Computed values

Within DFT-r2SCAN, an O atom (bonded to 1 In, 1 Ga and 1 Zn at 1.87 to 2.12 Å) in a-InGaZnO4 cooled at a rate of 3 × 10¹² K/s (no defects, quench #5) (remark: such values missed their lab check; a learned potential made the glass) is found to have a quadrupole coupling C_Q of ¹⁷O of 4.18 MHz and a field-gradient asymmetry η of 0.85.